Compound	Space group	Method	Colour CIELAB (L*)	Colour CIELAB (a*)	Colour CIELAB (b*)	Colour CIELAB (C*)
monoclinic C2 Se1 Y2	C2/c, No. 15	DFT-r2SCAN	68	7	10	13